Computed values

| Compound | Symmetry | System | experiment | Method | Result |
|---|---|---|---|---|---|
| hexagonal ThBeSi | P6_3/mmc, no. 194 | - | - | r²SCAN+rVV10 | calculated VBM–CBM gap 0.00 eV |
| NbP4 | C2/c | - | - | r²SCAN | calculated VBM–CBM gap 0.00 eV |
| cubic ZrNiZn2 | F-43m, no. 216 | - | - | r²SCAN | atomic volume 14.7 Å³ per atom |
| monoclinic K5Br7 | C2/m, no. 12 | - | - | HSE | calculated smallest valence-to-conduction band separation at the same k-point 3.32 eV |
| orthorhombic Ni3InAs | Pbcm, no. 57 | - | - | PBEsol, at 300 K with vibrations | V(300 K) from PBEsol including phonons 13.68 Å³ per atom |
| TiP-type HfAs | P63/mmc | - | - | r²SCAN | theoretical density 10.66 g/cm^3; density of states at the Fermi energy 0.28 per eV per atom |
| tetragonal Fe2IrPt | I4/mmm, no. 139 | double counting: fixed, kelvin: 600 | - | PBEsol+DMFT at 600 K with a fixed double counting, paramagnetic | paramagnetic DMFT band gap 0.0 eV; largest screened local moment along one axis from paramagnetic DMFT 2.4 Bohr magnetons; max. local √⟨m_z²⟩ (DMFT) 2.69 Bohr magnetons |
| hexagonal NaBaP | P-62m, no. 189 | - | - | r²SCAN | high-frequency dielectric constant 7.29; lowest optic-mode frequency ω_opt,min 67 cm⁻¹; highest optical phonon frequency for q → 0 including the nonanalytic term 258 cm⁻¹; in-phase vibration frequency of Na and its periodic replicas 159 cm⁻¹ |
| MgRhB4 | Cmmm | - | - | PBEsol, Reuss's bound at 300 K | PBEsol Reuss bulk modulus K_R at room temperature 201.4 GPa |
| La2(CN2)NCl | Cmmm | - | - | HSE | calculated VBM–CBM gap 2.74 eV |
| KUO3F | I4mm | - | - | r²SCAN+rVV10 | theoretical density 4.80 g/cm^3; energy relative to competing phases 129 meV atom⁻¹; cohesive energy 5.82 eV/atom |
| wurtzite MgS | P63mc | - | MgS (Fm-3m): formation enthalpy = -84.39 kcal/mol (298 K) | GGA-PBEsol | E_form -1.42 eV/atom |
| hexagonal BaNdO(BO3) | P-62m, no. 189 | - | - | r²SCAN | ε_s 17.7 |
| trigonal Li7Mg4Cu7Sb2 | P-3m1, no. 164 | - | - | r²SCAN | theoretical density 4.25 g/cm^3; energy relative to competing phases 50 meV atom⁻¹; cohesive energy 2.83 eV/atom; density of states at the Fermi energy 0.15 per eV per atom |
| orthorhombic K3PdC2 | Pmmm, no. 47 | - | - | GGA-PBEsol | atomic volume 32.2 Å³ per atom |
| α-CdSO4 | Pmn21 | - | - | r²SCAN | ε_s 8.4 |